Simulation summary

Within PBE+D3(BJ), VSnSe4 (P2/m) is found to have a lattice parameter a of 5.684 angstrom, a unit-cell parameter b of 3.559 angstrom, a lattice parameter c of 6.646 angstrom, a calculated density of 6.000 g cm⁻³, a mean NN distance of 2.539 angstrom and an angle β between the conventional lattice vectors a and c of 91.74 °.

Within PBEsol, a tellurium substitutional on phosphorus (TeP) (next to 3 Cd and 1 Sn) in CdSnP2 (R3m) (7.14% Te) is found to have a lattice parameter a of 4.223 angstrom, a lattice parameter c of 20.25 angstrom, a mean distance between the dopant and its 4 nearest neighbours of 2.794 angstrom and a relative change in volume per atom of 2.953 %.